Crystal & System & Functional & Remark & Result \\
\hline
diffusion of the interstitial N along the Σ5 (310)[001] symmetric tilt grain boundary in CsCl-type IrAl & - & DFT-r2SCAN & not checked against measurements & diffusion barrier along [001] 0.61 eV; diffusion barrier along [1-30] 3.31 eV; migration barrier along the easiest direction, referenced to bulk 0.13 eV; migration barrier in the easiest direction minus the bulk's, plus the segregation energy -2.84 eV \\
the Rh vacancy on fcc Rh(331) & ideal cut & DFT-PBEsol & the same calculation in r2SCAN missed its lab check on pure metals' adatoms & diffusion barrier Em along [-110] 1.26 eV; diffusion activation energy (formation + migration) along [-110] 1.87 eV; migration energy barrier transverse to [-110] 2.21 eV; activation energy for diffusion perpendicular to [-110] (sum of formation and migration energies) 2.83 eV \\